HfZrSe10 [Amm2] (-3.6% biaxial strain in the (001) plane) was studied in rVV10, where its E$_{strain}$ equals 27.04 meV per atom and its average of the two in-plane principal stresses (tension taken as positive) equals -4.743 GPa. Within r2SCAN, Co$_{11}$Si$_{5}$ [No. 221] is found to have a single-crystal elastic constant C44 of 147.2 GPa, a maximum spin magnetic moment on a single atom of 1.759 Bohr magnetons, a VRH Poisson's ratio of 0.309, an aggregate compressional wave velocity V$_{P}$ of 6.659 km s⁻¹, a transverse elastic wave velocity in the polycrystal of 3.503 km s⁻¹ and a Debye temperature Θ$_{D}$ from the average sound velocity of 531.6 K. ordered AlAs$_{0.2}$Sb$_{0.8}$ [No. 82] was studied in r2SCAN, where its single-crystal elastic constant C13 equals 43.31 GPa, its single-crystal elastic constant C33 equals 91.49 GPa, its single-crystal elastic constant C44 equals 44.18 GPa, its VRH Poisson's ratio equals 0.256, its Vickers hardness predicted by an empirical model equals 5.229 GPa and its aggregate compressional wave velocity V$_{P}$ equals 5.060 km s⁻¹. S$_{3}$SnTeTi [No. 156] was studied in LAK (remark: doubtful: it includes the strain energy of another functional's geometry), where its ΔE$_{f}$ equals -0.74 eV/atom. Within rVV10, C$_{4}$H$_{8}$N$_{2}$O$_{2}$Se [No. 2] is found to have an atomic volume of 9.6 Å³ per atom. MgRuGa [Amm2] was studied in r²SCAN+D3(BJ)-ATM, where its electronic density of states near the Fermi level (within about 0.2 eV) equals 0.334 states/eV per atom. copper germanium telluride [No. 8] was studied in HSE06, where its ΔE$_{f}$ equals -0.12 eV/atom. Experiment gives Cu2GeTe3 (phase not stated) a formation enthalpy of -0.159 eV/atom (298 K, EMF). Within rev-vdW-DF2, NbSeSi [No. 129] (biaxial ε$_{∥}$ = +0.8%, (001) plane) is found to have an atomic volume of 18.5 Å³ per atom. FeMn$_{3}$Pd$_{4}$ [No. 10] (biaxial ε$_{∥}$ = -0.5%, (001) plane) was studied in vdW-DF2, where its electronic density of states near the Fermi level (within about 0.2 eV) equals 0.703 states/eV per atom, its near-E$_{F}$ spin polarization equals -54.23 % and its maximum spin magnetic moment on a single atom equals 3.722 Bohr magnetons. Within r2SCAN, MgAg2Zn [P4/mmm] is found to have a density ρ of 7.609 g/cm3 and a mean distance d$_{avg}$ of the 12 nearest atoms from the Zn site of 2.880 Å. InSSb$_{3}$Te$_{5}$ [No. 8] was studied in rVV10 (remark: doubtful: the gap is so narrow that the bands may be crossed or inverted), where its calculated minimum direct energy gap equals 0.412 eV. Ir$_{7}$V [No. 187] was studied in PBEsol (remark: without LO-TO splitting), where its maximum zone-center phonon frequency (no LO-TO splitting) equals 232 cm-1.